Simulation summary

Tl-doped 3C-SiC (F-43m) with 6.25% of the Si sites substituted (3.0×10²¹ cm⁻³), neutral dopant in a -43m configuration, repeated periodically, cell clamped at the dopant-free r2SCAN lattice by r²SCAN (remark: not checked against measurements) => mean Tl nearest-neighbour bond length 2.159 angstrom, Tl off-centering distance 0.00 angstrom, mean bond distance between the atom to be replaced and its first neighbours in the perfect host crystal 1.887 angstrom